Computed values

Q: What does r²SCAN give for a free-standing 3.11 nm thick (111) film of Ir (Fm-3m) (14 atomic layers, with 7.8 H atoms/nm² adsorbed in an ordered layer on the top face, 300 K, current along [10-1]) (remark: not checked against measurements)?
A: The width-normalised Sharvin conductance GSh/W is 60.0 G₀/nm, the ballistic conductance normalised to cross-sectional area is 1.49 ×10¹⁵ S/m², the bulk-normalized ballistic conductance per area is 0.744, the conductivity relative to bulk at the same constant relaxation time is 0.561 and the ballistic conductance relative to the clean film along the same crystal direction is 0.850.

Task: estimate the r2SCAN on rescaled PBEsol geometries result for a freestanding 0.8 nm (110) film of cobalt aluminide (No. 221) (4 atomic layers, with 8.9 O atoms/nm² adsorbed in an ordered layer on the top face, 300 K, current along [001]) (remark: not checked against measurements).
Answer: G_ball/W (ΔEF = -0.2 eV) 7.99 G₀/nm, G_ball/W (ΔEF = -0.1 eV) 9.45 G₀/nm, G_ball/W (ΔEF = +0.1 eV) 9.24 G₀/nm and G_ball/W (ΔEF = +0.2 eV) 8.61 G₀/nm

Task: estimate the PBEsol on rescaled r2SCAN geometries result for a freestanding 4.91 nm (111) film of cobalt disilicide (No. 225) (48 atomic layers, both faces Si-terminated and cut 0.77 Å above the next Co layer, 300 K, current along [10-1]) (remark: not checked against measurements).
Answer: G_ball/W (ΔEF = -0.2 eV) 51.9 G₀/nm, G_ball/W (ΔEF = -0.1 eV) 49.2 G₀/nm, G_ball/W (ΔEF = +0.1 eV) 44.5 G₀/nm and G_ball/W (ΔEF = +0.2 eV) 41.8 G₀/nm

Q: What does RPBE on rescaled r2SCAN geometries give for a freestanding 3.08 nm (111) film of elemental silver (No. 225) (13 atomic layers, 300 K, current along [1-21]) (remark: not checked against measurements)?
A: The width-normalised Sharvin conductance GSh/W is 32.9 G₀/nm, the ballistic conductance normalised to cross-sectional area is 0.806 ×10¹⁵ S/m², the bulk-normalized ballistic conductance per area is 0.972 and the conductivity relative to bulk at the same constant relaxation time is 0.954.